Formula	System	Theory	Remark	Result
pristine ruthenium (0001) substrate	surface Ru atom (bonded to 9 Ru, and to Ta of the adsorbate; 0.1 Å below the adsorbate-free surface's top heavy atom) beside intact adsorbed TaCl5, coverage 0.99 per nm²	r²SCAN ΔSCF on r²SCAN+rVV10 geometries	its lab check passed, but had no case like this	Ru 3d5/2 core-level binding energy relative to E_F (calibrated against one experimental peak) 279.61 eV; Ru 3d5/2 chemical shift referenced to the substrate's own Ru 3d5/2 line -0.39 eV; initial-state Ru 3d5/2 chemical shift referenced to the substrate signal -0.43 eV; final-state term of ΔE_B(Ru 3d5/2) relative to the substrate peak 0.04 eV
pristine RuAl (110) facet	surface Ru atom (bonded to 6 Al and 4 Ru, and to C of the adsorbate; 0.1 Å above the adsorbate-free surface's top heavy atom; one of 2 alike) beside intact adsorbed CF, coverage 1.00 per nm²	RPBE ΔSCF on r²SCAN+rVV10 geometries	its lab check passed, but had no case like this; its calibration, in a metal, may not carry over; at best metastable, as a reacted form is lower	Ru 3d5/2 core-level binding energy relative to E_F (calibrated against one experimental peak) 279.13 eV